DFT results

5-layer stack of WS2 in AbA BcB CaC AcA CbC stacking, sites labeled bottom to top, uppercase for anions and lowercase for cations by DFT-LDA (remark: not checked against measurements) → lattice const. (fixed to the 1L value) 3.131 Å, Δφ (electrostatic potential in vacuum, above minus below) -238.3 mV, vertical 2D polarization (up is positive) -2.110 pC/m
a 5-layer stack of MoS2 in AbA CaC AcA BaB AbA stacking, sites lettered from the bottom, anions in capitals by r²SCAN+rVV10 → lattice const. (fixed to the 1L value) 3.171 Å